Simulation summary

[r2SCAN] ZrTa2C2 (Immm, #71): calculated density = 11.36 g/cc, E_hull (compound itself excluded from the hull) = 50 meV atom⁻¹, cohesion energy = 8.14 eV/atom, D(E_F) = 0.29 per eV per atom
[r2SCAN+rVV10] rhombohedral Sb (01-15) deposited on cubic CaO (100): minimum distance across the interface d_min = 3.22 Å, dipole-induced potential shift at the interface = 0.540 eV
[r2SCAN+rVV10 with HSE06 band edges] P21/c TaON(100) on Fd-3m C(100): valence-band offset (TaON minus C) = -1.66 eV, conduction-band offset (TaON minus C) = -3.89 eV
[r2SCAN] Ca2CdZnZr2Ti2O12 (P42, #77): shear elastic modulus = 97 GPa, elastic modulus (E) = 249 GPa
[r2SCAN+rVV10] Pnma PtGe(001) on Fm-3m LiCl(100): minimum distance across the interface d_min = 2.82 Å, dipole-induced potential shift at the interface = 1.05 eV
[r2SCAN+rVV10 with HSE06 band edges] Ir (001)/LiF (001) interface: electron injection barrier = 7.48 eV
[r2SCAN+rVV10 with HSE06 band edges] tetragonal SnF4 (001) on a tetragonal KrF2 (112) substrate: valence-band offset (SnF4 minus KrF2) = -1.71 eV, conduction-band offset (SnF4 minus KrF2) = -0.805 eV
[r2SCAN+rVV10 with HSE06 band edges] rhombohedral CuGaO2 (01-12) on a tetragonal AlInAs2 (001) [zincblende (100)] substrate: valence-band offset (CuGaO2 minus AlInAs2) = -1.03 eV, conduction-band offset (CuGaO2 minus AlInAs2) = 0.0101 eV
[r2SCAN+rVV10 with HSE06 band edges] rhombohedral MgB9N (0001) on a tetragonal InPS4 (100) substrate: valence-band offset (MgB9N minus InPS4) = 1.19 eV, conduction-band offset (MgB9N minus InPS4) = 0.0742 eV
[r2SCAN+rVV10 with HSE06 band edges] B1 MgO (100) contacted by hexagonal HfB2 (10-11) (remark: this method failed a lab check: a barrier's change between two metals on one substrate): electron injection barrier = 2.94 eV, hole injection barrier = 3.75 eV
[r2SCAN+rVV10 with HSE06 band edges] Fm-3m TiN(100) on Fm-3m BaF2(110) (remark: this method failed a lab check: a barrier's change between two metals on one substrate): electron injection barrier = 1.59 eV, hole injection barrier = 7.25 eV
[r2SCAN] PbGe7O16 (Cmmm, #65): total magnetic moment per atom = 0.00 μ_B/atom
[r2SCAN with hybrid band edges] amorphous Si0.8Al0.2O0.76N0.76 on 4H-SiC (remark: a learned potential made the glass; this method failed a lab check: barrier for electrons): conduction-band offset (Si0.8Al0.2O0.76N0.76 minus 4H-SiC) = 1.94 eV
[r2SCAN+rVV10] bilayer AgTe (remark: this method failed a lab check: work of separation): work of adhesion = 0.375 J/m²
[r2SCAN+rVV10 with HSE06 band edges] rhombohedral Ga2O3 (10-11) contacted by orthorhombic CuSe2 (010) (remark: this method failed a lab check: a barrier's change between two metals on one substrate): electron injection barrier = 1.44 eV, hole injection barrier = 3.20 eV
[r2SCAN+rVV10 with HSE06 band edges] orthorhombic LaLuO3 (100) on a cubic CdS (110) substrate: valence-band offset (LaLuO3 minus CdS) = -0.857 eV, conduction-band offset (LaLuO3 minus CdS) = 3.59 eV